First-principles data

Task: estimate the r²SCAN-D4/SMD//B3LYP-D4 with 12 explicit outer waters result for [Cd(H₂O)₇]²⁺(aq) + C₁₀H₁₂N₂O₈⁴⁻(aq) ⇌ [Cd(C₁₀H₁₂N₂O₈)(H₂O)]²⁻(aq) + 6 H₂O (ligand, in any protonation state: ethylenediaminetetraacetate) (remark: the same calculation in ωB97M-V/SMD missed its lab check; the method's mean absolute error on like measurements is 2.9 log units).
Answer: decadic logarithm of the complexation constant at 25 °C 30.6

Q: What does RPBE//r²SCAN+rVV10 give for the reaction Sn(NH3)* + 4 F* → Sn vacancy + SnF4(NH3)(g) at a top Sn atom (originally bonded to 5 O and 1 F) on fluorinated rutile SnO2(110), with 9.3 F per nm² (1.29 nm² cell) (remark: not checked against measurements; a state may be metastable; sensitive to the slab's thickness)?
A: The E_des(etch product) is 1.97 eV.